According to r2SCAN meta-GGA, CuO (P4_2/m, No. 84) has a mass density of 6.61 g/cm^3 and a density of states at the Fermi level of 0.084 per eV per atom. When CuO (monoclinic, C2/c) is measured, the density is 6.4 g/cm³ (298 K).